crystal, space group, system, functional, result
hexagonal LiBaSb, "P6₃/mmc, No. 194", -, r2SCAN+rVV10, rms displacement along one axis at 298 K (Li) 0.152 Å; rms displacement along one axis at 298 K (Ba) 0.112 Å; rms displacement along one axis at 298 K (Sb) 0.105 Å
CaMg5Ga2, Immm, -, r²SCAN, resistivity rise at 300 K 0.36 % per K; resistivity at 77 K 2.4 μΩ cm; resistivity of 8nm wire along best of three axes at 300 K 31 μΩ cm; current weighted mean free path at 300 K 12 nm; Drude lifetime at 300 K 14 fs; electronic thermal conductivity by Wiedemann Franz at 300 K 48 W/(m K)
tetragonal CaAgSeF, "P4/nmm, No. 129", -, r²SCAN, static dielectric constant 19.2
monoclinic Mg₃MnO₂(BO₃)₂, "C2/m, No. 12", -, r2SCAN+U, energy above hull 0.0 meV/atom; density 3.52 g/cm³
hexagonal Tb₂Co₂I, "P6₃/mmc, No. 194", -, r²SCAN, rms displacement along one axis at 0 K (Tb) 0.036 Å; rms displacement along one axis at 0 K (Co) 0.045 Å; rms displacement along one axis at 0 K (I) 0.042 Å
orthorhombic AgAlSeS, "I2₁2₁2₁, No. 24", p-type transport, r2SCAN + SOC, highest power factor over relaxation time (300 K) 23 ×10¹⁰ W/(m K² s); highest power factor over relaxation time (600 K) 32 ×10¹⁰ W/(m K² s); highest power factor over relaxation time (900 K) 34 ×10¹⁰ W/(m K² s)
orthorhombic MnSc₂TeO₈, "Cmmm, No. 65", T = 600 K, r2SCAN+U, frequency below which heat is carried in 100 nm grains (50%) 121 cm-1; frequency below which heat is carried in 100 nm grains (90%) 366 cm-1
hexagonal LiBC, "P6₃/mmc, No. 194", T = 600 K, r²SCAN, median speed (heat carriers along the worst direction) 5.2 km/s; median lifetime (heat carriers along the worst direction) 3.5 ps